* BaPt4In6 [P-6m2], neutral In monovacancy (V_In) (12-fold site), 33-atom supercell: r2SCAN mean outward relaxation of the nearest neighbours around the defect -0.039 Å, maximum host-atom displacement Δr_max 0.207 Å
* SnSi6 [C2/m], neutral Sn monovacancy (V_Sn), 42-atom supercell: r2SCAN mean outward relaxation of the nearest neighbours around the defect -0.239 Å, maximum host-atom displacement Δr_max 0.585 Å
* Ba2Mn2As2O [C2/m], neutral O monovacancy (V_O), 28-atom supercell: r2SCAN mean outward relaxation of the nearest neighbours around the defect -0.064 Å, maximum host-atom displacement Δr_max 0.102 Å
* CuTiGe [P63mc], neutral Cu-on-Ge antisite, 36-atom cell: r2SCAN mean outward relaxation of the nearest neighbours around the defect -0.034 Å, maximum host-atom displacement Δr_max 0.071 Å
* Sc3Hf5N8 [R-3m], neutral Sc monovacancy (V_Sc), 32-atom supercell: r2SCAN mean outward relaxation of the nearest neighbours around the defect 0.099 Å, maximum host-atom displacement Δr_max 0.112 Å
* TiWCN [P3], neutral Ti monovacancy (V_Ti) (site 1 of 3), 36-atom supercell: r2SCAN mean outward relaxation of the nearest neighbours around the defect 0.053 Å, maximum host-atom displacement Δr_max 0.123 Å
* Ti2PdN [R-3m], neutral N monovacancy (V_N), 28-atom supercell: r2SCAN mean outward relaxation of the nearest neighbours around the defect 0.062 Å, maximum host-atom displacement Δr_max 0.063 Å
* half-Heusler YbPtSb, neutral Pt-on-Yb antisite (Pt_Yb), 24-atom supercell: r2SCAN mean outward relaxation of the nearest neighbours around the defect -0.183 Å, maximum host-atom displacement Δr_max 0.183 Å
* Mg5Y3 [Cmmm], neutral Mg monovacancy (V_Mg) (site 2 of 3), 32-atom supercell: r2SCAN mean outward relaxation of the nearest neighbours around the defect -0.112 Å, maximum host-atom displacement Δr_max 0.196 Å
* NdFe4Al8 [I4/mmm], neutral Fe-on-Al antisite (Fe_Al) (14-fold site), 26-atom supercell: PBEsol mean outward relaxation of the nearest neighbours around the defect -0.035 Å, maximum host-atom displacement Δr_max 0.070 Å
* Ir7In [Fm-3m], neutral Ir monovacancy (V_Ir) (next to 12 Ir), 32-atom supercell: r2SCAN mean outward relaxation of the nearest neighbours around the defect 0.010 Å, maximum host-atom displacement Δr_max 0.010 Å
* TlCuF3 [I4/mcm], neutral Tl vacancy, 30-atom cell: r2SCAN mean outward relaxation of the nearest neighbours around the defect 0.021 Å, maximum host-atom displacement Δr_max 0.154 Å
* RhPtPdSn [Pmmm], neutral Pt-on-Rh antisite, 32-atom cell: r2SCAN mean outward relaxation of the nearest neighbours around the defect 0.014 Å, maximum host-atom displacement Δr_max 0.028 Å
* Ge7Si [Pm], neutral Ge vacancy (site 4 of 7), 32-atom cell: r2SCAN mean outward relaxation of the nearest neighbours around the defect -0.262 Å, maximum host-atom displacement Δr_max 0.407 Å
* Pt2AgGa2 [P4/mbm], neutral Pt-on-Ag antisite (Pt_Ag), 30-atom supercell: r2SCAN mean outward relaxation of the nearest neighbours around the defect -0.035 Å, maximum host-atom displacement Δr_max 0.068 Å
* hafnium ditelluride [P-3m1], neutral Te monovacancy (V_Te), biaxially strained by -2.4% in the (0001) plane, cell of 27 atoms: rev-vdW-DF2 mean outward relaxation of the nearest neighbours around the defect 0.252 Å, maximum host-atom displacement Δr_max 0.253 Å
* Sn2S3Te [P1], neutral Te vacancy (site 2 of 2), 24-atom cell: r²SCAN+D3(BJ) mean outward relaxation of the nearest neighbours around the defect -0.004 Å, maximum host-atom displacement Δr_max 0.552 Å
* ScZrCu10 [Pmmm], neutral Cu vacancy (site 4 of 5), 24-atom cell: r2SCAN mean outward relaxation of the nearest neighbours around the defect -0.028 Å, maximum host-atom displacement Δr_max 0.072 Å
* Ti3Mo2Ni [P4/mmm], neutral Ni monovacancy (V_Ni), 24-atom supercell: r2SCAN (remark: doubtful: the result may have an error that comes from the set-up or the analysis) mean outward relaxation of the nearest neighbours around the defect -0.007 Å
* Ti2TaB6 [P-31m], neutral Ti monovacancy (V_Ti), 54-atom supercell: r2SCAN mean outward relaxation of the nearest neighbours around the defect -0.031 Å, maximum host-atom displacement Δr_max 0.036 Å
* Nb2W3MoC6 [Pmm2], neutral W monovacancy (V_W) (site 3 of 3), 48-atom supercell: r2SCAN mean outward relaxation of the nearest neighbours around the defect 0.130 Å, maximum host-atom displacement Δr_max 0.149 Å
* Ge7S2Se3Te2 [Cm], neutral S monovacancy (V_S) (site 2 of 2), 42-atom supercell: r2SCAN mean outward relaxation of the nearest neighbours around the defect -1.108 Å, maximum host-atom displacement Δr_max 3.086 Å
* Ni5Ga6 [C2/m], neutral Ni monovacancy (V_Ni) (site 2 of 3), 33-atom supercell: r2SCAN mean outward relaxation of the nearest neighbours around the defect -0.037 Å, maximum host-atom displacement Δr_max 0.108 Å
* SnSi5CGe5 [Cm], neutral Si monovacancy (V_Si) (site 4 of 5), 36-atom supercell: r2SCAN mean outward relaxation of the nearest neighbours around the defect -0.358 Å, maximum host-atom displacement Δr_max 0.442 Å
* Hf4TiSSe9, neutral Hf monovacancy (V_Hf) (site 1 of 4) in a sheet, 30-atom supercell: r2SCAN (remark: doubtful: the cell, or its vacuum, may be too small for this result) mean outward relaxation of the nearest neighbours around the defect 0.102 Å, maximum host-atom displacement Δr_max 0.715 Å
* Sn3GeO8 [Cm], neutral O vacancy (site 5 of 8), 36-atom cell: HSE06 mean outward relaxation of the nearest neighbours around the defect -0.020 Å, maximum host-atom displacement Δr_max 0.173 Å
* MgAl10O16 [R3m], neutral Mg-on-Al antisite (Mg_Al) (site 3 of 6), 27-atom supercell: r2SCAN mean outward relaxation of the nearest neighbours around the defect 0.103 Å, maximum host-atom displacement Δr_max 0.153 Å
* AgCu2BiF8 [I-4], neutral Ag-on-Cu antisite (Ag_Cu) (site 2 of 2), 24-atom supercell: r2SCAN mean outward relaxation of the nearest neighbours around the defect 0.195 Å, maximum host-atom displacement Δr_max 0.358 Å
* ScPt5Si [P4/mmm], neutral Pt-on-Si antisite, 28-atom cell: r2SCAN mean outward relaxation of the nearest neighbours around the defect 0.102 Å, maximum host-atom displacement Δr_max 0.107 Å
* Ru2BiO6 [P-31m], neutral Ru monovacancy (V_Ru), 27-atom supercell: r2SCAN mean outward relaxation of the nearest neighbours around the defect 0.245 Å, maximum host-atom displacement Δr_max 0.333 Å
* Sc4PtAu3 [Pmmm], neutral Au-on-Sc antisite (Au_Sc) (next to 6 Au, 2 Pt and 6 Sc), 32-atom supercell: r2SCAN mean outward relaxation of the nearest neighbours around the defect 0.038 Å, maximum host-atom displacement Δr_max 0.511 Å
* ZrAu6Ag [C2/m], neutral Ag monovacancy (V_Ag), 32-atom supercell: r2SCAN mean outward relaxation of the nearest neighbours around the defect -0.046 Å, maximum host-atom displacement Δr_max 0.087 Å